{"compound": "gaseous SnH2(NMe2)⁺", "system": "singlet, cation of: (dimethylamido)dihydridotin", "method": "ωB97X-D3(BJ)", "Hirshfeld charge on the Sn atom [e]": 0.83, "Hirshfeld charge on each lone H on the central Sn [e]": 0.01, "Hirshfeld charge on the dimethylamido ligand [e]": 0.15}